Simulation summary

A surface O atom (bonded to 4 Zn; 2.6 Å below the surface's top heavy atom; one of 4 alike) of fluorinated wurtzite ZnO(10-10), with 11.9 F per nm² was studied in HSE06 ΔSCF on r2SCAN+rVV10 geometries (remark: its lab check passed, but had no case like this; the surface is metastable, as it has a lower form), where its O 1s BE (vs. E_vac, one-point calibration to experiment) equals 537.03 eV and its O 1s core-level shift with respect to the substrate line equals -0.21 eV.
the gas-phase dissociative ionization e⁻ + GaH2(OEt) → GaH2 + OEt⁺ (rearranged) + 2 e⁻ was studied in CCSD(T)//ωB97X-D3(BJ) (remark: not checked against measurements), where its reaction threshold energy from thermochemistry at 0 K equals 10.45 eV.
Within transition-state theory on optB88-vdW//r2SCAN+rVV10, the reaction O-H* + MoO2Cl2 → O-MoO2Cl* + HCl on HfO2(-111) (monoclinic, hydroxylated, terminal OH 2.3/nm², bridging OH 2.3/nm²) (1.31 nm² cell, gas at 10 Pa) (remark: r2SCAN+rVV10 missed its lab check on sticking probabilities; a lower path may exist; with estimated vibrations) is found to have an Arrhenius activation energy Ea with the adsorbed state as initial state, T = 250 °C of 0.45 eV, a log10(k/s⁻¹) from the adsorbed state at 250 °C of 9.8, a log10 of the rate constant of the reverse reaction in s⁻¹ at 250 °C of 8.6 and a log10 of the reaction probability per surface collision at 250 °C of 0.0.
Within rev-vdW-DF2//r2SCAN+rVV10, the reaction In(CH3)2* + F* + CH4(g) → In(CH3)3* + HF(g) at a top In atom (originally bonded to 3 O and 3 F) on fluorine-terminated bixbyite-type In2O3(111) with a F surface density of 3.4 nm⁻² (1.78 nm² cell) (remark: not checked against measurements; a state may be metastable) is found to have a ligand uptake energy (negative = exothermic) of 2.10 eV.
N2 adsorbed on hydroxylated α-quartz SiO2(0001) with 9.7 geminal OH groups per nm² (coverage 0.70 per nm², intact) was studied in ωB97M-V//r2SCAN+rVV10 (remark: the same calculation in r2SCAN+rVV10 missed its lab check), where its adsorption energy, negative when adsorption is favourable equals -0.14 eV.
Within LAK + Landauer transport, the Si-terminated fluorite NiSi2(111) / 7 atomic planes of N-terminated rock-salt TaN(111) / Si-terminated fluorite NiSi2(111) junction (listed from the bottom up, matched at 3:4:3 surface cells, strained by up to 3%, each crystal's close-packed rows turned from the last one's by 30° then 30°, the two leads aligned) (remark: the same calculation in r2SCAN missed its lab check on sharp joins of pure metals; an idealized interface) is found to have a specific resistance of 9.07 fΩ m², a mean reflection coefficient for electrons of 85.3 % and a ballistic Landauer conductance per unit area of 0.09404 ×10¹⁵ S/m².
Within r2SCAN+rVV10, the reaction Hf(NO3)4 → Hf(NO3)3* + NO3* on hydroxylated monoclinic ZrO2(-111) facet bearing 4.5 bridging OH groups per square nanometer (1.33 nm² cell) is found to have a Bader charge of the reacting Zr atom at the transition state of 2.70 e and a Bader charge of the reacting Hf atom at the transition state of 2.71 e.
An isolated 0.64 nm thick (0001) slab of Ru (P63/mmc) (3 atomic layers, with 7.9 H atoms/nm² adsorbed in an ordered layer on the top face) was studied in RPBE on rescaled r2SCAN geometries (remark: not checked against measurements), where its adsorption energy per H atom relative to ½ H2 (negative = bound, no ZPE) equals -0.38 eV.
Within HSE, an O vacancy near the o-Hf0.5Zr0.5O2(100)/a-SiO2 interface (0.3 Å into the orthorhombic Hf0.5Zr0.5O2 from interface 1) (remark: one site in one model; a metastable level; this method missed its lab check) is found to have an ε(+2/+1) − E_VBM (orthorhombic Hf0.5Zr0.5O2) of 4.64 eV and an ε(+1/0) − E_VBM (orthorhombic Hf0.5Zr0.5O2) of 3.07 eV.
Within ωB97X-D3(BJ), the activated complex through which BBr3 and BH3 exchange ligands in the gas phase to form BHBr2 and BH2Br (singlet path, step 2 of 2) is found to have a magnitude of the imaginary wavenumber of 133 1/cm, a boron–boron distance for the additional bond joining the two reactants of 2.54 Å, a Mayer bond order of the additional B–B bond between the two reactants of 0.12 and a Hirshfeld fragment charge (first reactant) of 0.03 e.
wurtzite-structure GaN containing 8.33 at.% lithium and 16.7 at.% hafnium relative to total cations (stress-free, one quasi-random Ga36Hf8Li4N48 cell) was studied in r2SCAN+rVV10, where its mean Born effective charge of gallium at right angles to the c axis equals 2.70 e, its average Born effective charge of Ga along the c axis equals 2.82 e, its mean Born effective charge of hafnium at right angles to the c axis equals 3.56 e, its average Born effective charge of Hf along the c axis equals 4.03 e, its mean Born effective charge of lithium at right angles to the c axis equals 0.95 e and its average Born effective charge of Li along the c axis equals 1.05 e.
Within r2SCAN on a learned potential's geometries, an additional N atom in a-W2N (mean over cells) (remark: a learned potential made the glass; too high, as those sites weren't relaxed in DFT) is found to have a median energy of its other sites above the most stable of 2.83 eV.
Within r²SCAN, interstitial Al in amorphous Al2SiO5 (mean over cells' lowest sites) (remark: not checked against measurements; a learned potential made the glass) is found to have a (+1/0) level relative to the valence band maximum of 3.87 eV.
Within harmonic transition-state theory on r2SCAN+rVV10//rev-vdW-DF2, the dissociation of adsorbed SiHI3 into adsorbed SiHI2 and adsorbed I on the Si-terminated (021) surface of C49-TiSi2 (indexed with a < c < b) (remark: the same calculation in rev-vdW-DF2 missed its lab check on barriers; the surface itself rearranges; the saddle is mainly another motion than the bond's breaking) is found to have a base-10 logarithm of the per-site reverse rate constant in s⁻¹ at 300 °C and unit coverages of -4.5.
An In atom (neighbours O at 2.07, 2.15, 2.19, 2.19, 2.20 and 2.48 Å; nearest metal Zn at 2.91 Å; 5.59 Å from the defect) at an O vacancy holding one H (charge 0; as H on metal; the missing O was bonded to 2 In and 2 Zn; nearest metals In at 2.0 Å, Zn at 2.0 Å, In at 2.2 Å, Zn at 2.7 Å and Ga at 3.6 Å) in amorphous 5:1:6 indium-gallium-zinc oxide was studied in LAK on r2SCAN geometries (remark: not checked against measurements; a learned potential made the glass; the isotropic part lacks core polarization; this form is never the stable one in HSE06), where its isotropic hyperfine constant A_iso of ¹¹⁵In equals 41.3 MHz, its ¹¹⁵In HFCC (smallest-magnitude principal component) equals 38.0 MHz, its ¹¹⁵In A-tensor principal value (middle by absolute value) equals 38.3 MHz and its A_max(¹¹⁵In) (hyperfine principal value of largest magnitude) equals 47.7 MHz.
the SeOF2 + O⁺ + 2e⁻ channel in the electron ionization of gas-phase SeO2F2 was studied in ωB97M-V//ωB97X-D3(BJ) (remark: not checked against measurements), where its reaction threshold energy from thermochemistry at 0 K equals 15.81 eV.